Calculated properties

alpha-PbO [P4/nmm] was studied in rev-vdW-DF2, where its E − E(Pbcm) equals -4.21 meV atom⁻¹.